Computed values

Calculations on Sr3SiO (Pnma, No. 62) (+2.4% biaxial strain parallel to (001), zero out-of-plane strain) with r2SCAN meta-GGA yield a harmonic mean of the directional hole effective masses of 0.268 m_e, a strain energy Es of 9.712 meV atom⁻¹ and a ⟨σ∥⟩ (tension positive) of 2.464 GPa.